1. Ge$_2$InS$_5$Sb (space group P3m1): rev-vdW-DF2 V/N 22 Å3/atom
2. AlBN$_2$ (space group P$\bar{3}$m1): PBE theoretical band-gap energy 2.0 eV
3. vanadium rhenium sulfide VReS₄ (space group P-6m2, hexagonal), biaxial ε_∥ = -1.5%, (0001) plane: PBE+D3(BJ) density of states within about 0.2 eV of the Fermi energy 0.800 states/eV per atom, strain energy per atom 3.558 meV per atom, average in-plane stress (σ$_{xx}$ + σ$_{yy}$)/2 (tensile > 0) -2.709 GPa
4. La2MnAlO6 (space group P4/mmm): PBE density of states within about 0.2 eV of the Fermi energy 0.111 states/eV per atom, maximum site-projected spin moment 3.588 μ_B